Simulation summary

Calculations on GaAl$_2$SbAs$_2$ (space group P1, triclinic) with TPSS yield a formation energy referenced to the R3 phases of Al$_2$GaSb$_3$ and Al$_2$GaAs$_3$ of 17.29 meV/atom.